First-principles data

DFT (LDA) gives the (010) surface plane of ordered Si0.5Sn0.5 (Imm2) (H-passivated thin film, t = 4.2 Å) an ionization energy of 4.50 eV.
DFT-PBE gives the neutral point defect Vac(Mg) (site 2 of 2) in GeMg4O8Si (P3m1) (periodic cell with 28 atoms) a net spin magnetic moment per cell of 2 μB and a largest single-site spin moment (m_max) of 0.359 μB.